{"compound": "α-quartz SiO2(0001), initially bare and closed by siloxane bridges, with 3.5 HCl per nm² added", "system": "recoil ejection of OH from the surface, outward momentum normal to the surface imparted to the entire OH moiety, attached via 1 O–Si bond with its O lying 0.72 Å beneath the topmost atom, 1.44 nm² simulation cell, 0 K", "method": "RPBE on r2SCAN geometries", "remark": "not checked against measurements", "unrelaxed removal energy of neutral OH (all atoms fixed) [eV]": 5.56}